compound  symmetry  functional  result
La8SiAs3Te4  R-3m  r2SCAN+rVV10  ρλ figure of merit along the worst transport axis 29.7 ×10⁻¹⁶ Ω m²
AlAuAg  Cmcm, #63  r2SCAN meta-GGA  ρλ figure of merit along the worst transport axis 13.9 ×10⁻¹⁶ Ω m²
Nb2Ru5AlSi2  P4/mbm  r2SCAN meta-GGA  ρλ figure of merit along the worst transport axis 73.8 ×10⁻¹⁶ Ω m²
Y4NSeS2  P2/m, #10  r2SCAN meta-GGA  ρλ figure of merit along the worst transport axis 34.7 ×10⁻¹⁶ Ω m²
Ga10NiCoSc2  P4/mmm, #123  r2SCAN meta-GGA  ρλ figure of merit along the worst transport axis 39.8 ×10⁻¹⁶ Ω m²
Rh5Tb8C12  C2/m, #12  r2SCAN meta-GGA  ρλ figure of merit along the worst transport axis 61.0 ×10⁻¹⁶ Ω m²
Ba7Ir12B12  R-3m  r2SCAN meta-GGA  ρλ figure of merit along the worst transport axis 62.5 ×10⁻¹⁶ Ω m²; transport spin polarization -7 %
PdTiSb  Pnma, #62  r2SCAN meta-GGA  ρλ figure of merit along the worst transport axis 82.4 ×10⁻¹⁶ Ω m²; transport spin polarization 80 %